Pd3IrGe4 in C2/m | MACE-MPA-0 (machine-learned potential) | frequency of the lowest Γ-point optical mode (negative values denote imaginary frequencies): -50.67 cm^-1
Ti4Ru in I4/m | SevenNet-0 (machine-learned potential) | frequency of the lowest Γ-point optical mode (negative values denote imaginary frequencies): 85.88 cm^-1
Ru7Rh2Ni in P3m1 | MACE-MPA-0 (machine-learned potential) | frequency of the lowest Γ-point optical mode (negative values denote imaginary frequencies): 48.05 cm^-1
TaRh2Co in Ama2 | PET-OMat-S (machine-learned potential) | frequency of the lowest Γ-point optical mode (negative values denote imaginary frequencies): 87.43 cm^-1
In2AgAu3Sn3 in P3m1 | DFT-PBEsol | frequency of the lowest Γ-point optical mode (negative values denote imaginary frequencies): 19.35 cm^-1
FrCs2Ag3Sb2 in R-3m | DFT-r2SCAN | frequency of the lowest Γ-point optical mode (negative values denote imaginary frequencies): 24.95 cm^-1
Hg3GeS2Se2 in Cmmm | PET-OMat-S (machine-learned potential) | frequency of the lowest Γ-point optical mode (negative values denote imaginary frequencies): -81.90 cm^-1
PbGe11 in C222 | GFN1-xTB (tight binding) | frequency of the lowest Γ-point optical mode (negative values denote imaginary frequencies): 40.69 cm^-1
MgAg2ZrSe4 in I-4 | HSE12s | frequency of the lowest Γ-point optical mode (negative values denote imaginary frequencies): 31.81 cm^-1
Pt2Cu2Zn in R-3m | DFT-PBEsol | frequency of the lowest Γ-point optical mode (negative values denote imaginary frequencies): 47.31 cm^-1
Sc4AgNi2Zn in R-3m | SevenNet-0 (machine-learned potential) | frequency of the lowest Γ-point optical mode (negative values denote imaginary frequencies): 41.01 cm^-1
Fe3Co3Pt2 in Fmmm | EAM (force field) | frequency of the lowest Γ-point optical mode (negative values denote imaginary frequencies): 68.20 cm^-1
Hf2PtSi2 in C2/m | PET-OMat-S (machine-learned potential) | frequency of the lowest Γ-point optical mode (negative values denote imaginary frequencies): 74.36 cm^-1
Mn3Co4Ga in P4/mmm | SevenNet-l3i5 (machine-learned potential) | frequency of the lowest Γ-point optical mode (negative values denote imaginary frequencies): 79.73 cm^-1
Cd2SeTe in P-4m2 | CHGNet 0.3.0+D3(BJ) (machine-learned potential) | frequency of the lowest Γ-point optical mode (negative values denote imaginary frequencies): 17.73 cm^-1
BaMn2Si2 in I4/mmm | DFT-r2SCAN (remark: doubtful: it relaxed to a cell whose proportions differ from the given one's by over 8%) | frequency of the lowest Γ-point optical mode (negative values denote imaginary frequencies): 122.0 cm^-1
SrCu3Al2 in P6/mmm | DFT-PBEsol | frequency of the lowest Γ-point optical mode (negative values denote imaginary frequencies): 38.29 cm^-1
Cu2ZnGaTe4 in I-4 | SevenNet-l3i5 (machine-learned potential) | frequency of the lowest Γ-point optical mode (negative values denote imaginary frequencies): 47.87 cm^-1
Mo4V5CrCo2 in C2/m | PET-OMat-S (machine-learned potential) | frequency of the lowest Γ-point optical mode (negative values denote imaginary frequencies): 75.37 cm^-1
ZnCd4S3Se2 in R3m | PET-OMAD-S (machine-learned potential) | frequency of the lowest Γ-point optical mode (negative values denote imaginary frequencies): 27.97 cm^-1
Ca2CoAlO6 in C2/m | SevenNet-0 (machine-learned potential) | frequency of the lowest Γ-point optical mode (negative values denote imaginary frequencies): -119.2 cm^-1
Rb3KCu2P2 in Pm | PET-MAD-S 1.6+D3(BJ) (machine-learned potential) | frequency of the lowest Γ-point optical mode (negative values denote imaginary frequencies): 64.14 cm^-1
TaRuCo2 in P4/mmm, +2.4% uniaxial strain along [100], other dimensions held | BEEF-vdW | frequency of the lowest Γ-point optical mode (negative values denote imaginary frequencies): 132.5 cm^-1
Pd4Cd3Al in I4/mmm | MACE-MPA-0 (machine-learned potential) | frequency of the lowest Γ-point optical mode (negative values denote imaginary frequencies): 73.98 cm^-1
Au2SiTe3 in Cm | SevenNet-0 (machine-learned potential) | frequency of the lowest Γ-point optical mode (negative values denote imaginary frequencies): 13.82 cm^-1
V2CrIr9 in P4/mmm | DFT-PBEsol | frequency of the lowest Γ-point optical mode (negative values denote imaginary frequencies): 91.56 cm^-1
Ba2IrCuZn4 in Amm2 | PET-MAD-S 1.6 (machine-learned potential) | frequency of the lowest Γ-point optical mode (negative values denote imaginary frequencies): 50.10 cm^-1
MgSc2SiO6 in P-6m2 | rigid-ion Morse (force field) | frequency of the lowest Γ-point optical mode (negative values denote imaginary frequencies): -69.66 cm^-1
LaTaSbO6 in P312 | CHGNet 0.3.0 (machine-learned potential) | frequency of the lowest Γ-point optical mode (negative values denote imaginary frequencies): 67.51 cm^-1
PbBi2O6 in P-31m | MACE-MPA-0 (machine-learned potential) | frequency of the lowest Γ-point optical mode (negative values denote imaginary frequencies): 56.66 cm^-1
Be3PbS4 in P-43m | DFT-PBEsol | frequency of the lowest Γ-point optical mode (negative values denote imaginary frequencies): 89.68 cm^-1 | relative permittivity ε_r (electronic contribution, averaged over directions): 7.779 | directionally averaged long-wavelength refractive index: 2.789 | linear birefringence (e-ray index minus o-ray index): 0.000
Sc4RuNi2Zn in R-3m | MACE-MPA-0 (machine-learned potential) | frequency of the lowest Γ-point optical mode (negative values denote imaginary frequencies): 87.19 cm^-1